Calculated properties

With PBE+D3(BJ), we obtain for Tl6Al5GaS3Se9 (P31m) a harmonic mean of the directional hole effective masses of 0.606 mₑ and a ΔE_mix vs. P3m1 Tl₂Ga₂SSe₃ and P3m1 Tl₂Al₂SSe₃ of -2.895 meV per atom. With r2SCAN+D3(BJ), we obtain for BiSb₅Te₉ (Cm) a harmonic mean of the directional hole effective masses of 0.095 mₑ. Calculations on Ge₂SeTe (P2₁/m) with PBEsol yield a harmonic mean of the directional hole effective masses of 0.471 mₑ. With PBEsol+D3, we obtain for CsKS₃ (cesium potassium sulfide) (Cmc2₁) (remark: doubtful) a harmonic mean of the directional hole effective masses of 2.370 mₑ. With PBE, we obtain for Ge₂O₅Zn (Cmcm) (remark: doubtful) a harmonic mean of the directional hole effective masses of 1.302 mₑ. Calculations on MgSSe₄Zn₄ (R3m) with r²SCAN yield a harmonic mean of the directional hole effective masses of 0.374 mₑ. Calculations on Sr₂MoRuO₆ (strontium molybdenum ruthenium oxide) (I4/m) with PBE (remark: doubtful) yield a harmonic mean of the directional hole effective masses of 2.035 mₑ. Calculations on In₂BiGaO₆ (indium bismuth gallium oxide) (R3) with rSCAN yield a harmonic mean of the directional hole effective masses of 2.117 mₑ. Calculations on GeSb₂Se₄ (R3m) with optB88-vdW yield a harmonic mean of the directional hole effective masses of 0.215 mₑ. Calculations on Cd₈SSeTe₆ (Cm) with PBEsol yield a harmonic mean of the directional hole effective masses of 0.140 mₑ and a ΔE_mix vs. Pm Cd₄SeTe₃ and Pm Cd₄STe₃ of 0.268 meV per atom. Calculations on In₃AlGa₄As₈ (indium aluminum gallium arsenide) (Pm) with r²SCAN yield a harmonic mean of the directional hole effective masses of 0.126 mₑ. With r²SCAN, we obtain for HfNbO₈VZr (I4̄) (remark: doubtful) a harmonic mean of the directional hole effective masses of 4.025 mₑ. Calculations on BrCl₃In₄ (Cm) with revTPSS yield a harmonic mean of the directional hole effective masses of 0.386 mₑ. With PW91, we obtain for CsRb3H4 (Pm-3m) a harmonic mean of the directional hole effective masses of 0.776 mₑ. With r²SCAN, we obtain for a 2D sheet of BiSScSeTe (remark: doubtful) a harmonic mean of the directional hole effective masses of 0.324 mₑ. Calculations on a 2D sheet of S₃SeSn₂ (Pm) (1-layer slab) with PBE+D3(BJ) yield a harmonic mean of the directional hole effective masses of 0.465 mₑ.